brookite (titanium dioxide), +3% uniaxial strain along [010] | GFN1-xTB (tight binding) (remark: doubtful) | conduction-band effective mass 2.90 m0; vs measured: unstrained TiO2 (anatase, I41/amd): electron mass 1 m_e (smallest effective mass, slightly oxygen-deficient)
Pb2HfTiO6 in Fm-3m, no. 225 | PBE+U | conduction-band effective mass 0.28 m0
Mo2S3Te in Imm2, +0.75% biaxial strain in the (010) plane | PBE+D3(BJ) | conduction-band effective mass 0.61 m0
HgCd4Te5 in I-4, on the lattice of HgZn4Te5 | vdW-DF-cx | conduction-band effective mass 0.06 m0
CsBrF in I4/mmm | DFT-PBEsol | conduction-band effective mass 1.30 m0
Mg5HgO6 in P2/m, no. 10 | RPBE | conduction-band effective mass 0.30 m0
CSi2O6 in C222 | SCAN | conduction-band effective mass 0.53 m0
rh-indium oxide | DFT-PBEsol | conduction-band effective mass 0.13 m0; vs measured: In2O3 (Ia-3): electron mass 0.3 m_e (crystalline)
CdHgZnTe3 in Imm2, no. 44 | revPBE (remark: doubtful: the gap is so narrow that the bands may be inverted) | conduction-band effective mass 0.03 m0
ZnSiO3 (zinc metasilicate) in R32, no. 155, +3.6% uniaxial strain along [0001] | DFT-PBE | conduction-band effective mass 0.29 m0
WMoSSe3 in P3m1, no. 156 | DFT (LDA) | conduction-band effective mass 0.53 m0
ZnTiCl6 in R-3 | DFT-PBEsol | conduction-band effective mass 1.56 m0
cubic perovskite calcium zirconate | DFT-r2SCAN | conduction-band effective mass 0.53 m0
CuTaS3 in Pnma, no. 62, +1% biaxial strain in the (001) plane | optB88-vdW | conduction-band effective mass 0.97 m0
beta-quartz silica, -1.2% biaxial strain in the (0001) plane | DFT-PBE (remark: doubtful: the differences between the cells may be largely numerical noise or rounding) | conduction-band effective mass 0.53 m0; vs measured: SiO2 (amorphous): electron mass 0.5 m_e (film, tunnelling effective mass, thermally grown thin oxide, Fowler-Nordheim tunnelling)
CdSnMgO3 in Pmm2, no. 25 | revTPSS | conduction-band effective mass 0.38 m0
YCl3 (yttrium chloride) in P63/m, no. 176 | DFT-PBEsol | conduction-band effective mass 1.16 m0
CdHg2Zn2S5 in Imm2, no. 44, +1.5% biaxial strain in the (010) plane | DFT-PBE | conduction-band effective mass 0.08 m0
BaCaF2Cl2 in P4mm, no. 99 | PW91 | conduction-band effective mass 0.58 m0
Mg3Zn2CdS3Se3 in P31m, no. 157, -2.4% uniaxial strain along [0001] | PBEsol+U | conduction-band effective mass 0.16 m0
Sn2GeSiO8 in P2/m, no. 10 | r²SCAN+D3(BJ) | conduction-band effective mass 0.27 m0
Ga2AlAs3 in P3m1, no. 156, +2.4% biaxial strain in the (0001) plane | PBEsol+D3(BJ) | conduction-band effective mass 0.05 m0
HfTiO4 (hafnium titanate) in I-4m2, no. 119, +1.5% shear strain between [110] and [001] | DFT-PBE (remark: doubtful: the cells may differ in a second way, such as a distortion that only some of them made, so their differences needn't come from the stated change) | conduction-band effective mass 1.00 m0
CdGeNP in P3m1 | DFT (LDA) (remark: doubtful: the gap is so narrow that the bands may be inverted) | conduction-band effective mass 0.05 m0
Ga6Se5S in Cm | DFT (LDA) | conduction-band effective mass 0.12 m0
ZnIn2Se4 (zinc indium selenide) in Ama2, no. 40 | DFT-PBEsol | conduction-band effective mass 0.09 m0
TaNO in C2/m, no. 12 | DFT-r2SCAN | conduction-band effective mass 1.19 m0
SrCaTi2O6 in Cmcm, no. 63, -1% biaxial strain in the (001) plane | DFT-PBE (remark: doubtful) | conduction-band effective mass 0.67 m0
TiSi5N8 in F-43m, no. 216 | GFN1-xTB (tight binding) (remark: doubtful) | conduction-band effective mass 4.83 m0
HgBe3S2Se2 in Pmm2, no. 25, +2% biaxial strain in the (010) plane | DFT-PBEsol | conduction-band effective mass 0.24 m0
Ba2ZrTiO6 in P4/mmm, +2.4% shear strain between [100] and [001] | DFT-PBEsol | conduction-band effective mass 0.67 m0
Al2GaBAs4 in P-42m, no. 111, +2.4% biaxial strain in the (001) plane | r²SCAN+rVV10 | conduction-band effective mass 0.21 m0